Computed values

Compound & Case & Method & Remark & E$_B$(Zn 2p) − ⟨E$_B$(Zn 2p, defect-free film)⟩ [eV] \\
\hline
non-crystalline InGaZnO$_4$ formed by cooling at 3 kelvin per picosecond & Zn atom (neighbours O at 1.85, 1.94, 2.06 and 2.08 Å; nearest metal In at 2.98 Å), defect-free, melt-quenched sample 7 & r2SCAN ΔSCF & not checked against measurements; a learned potential made the glass & 0.34 \\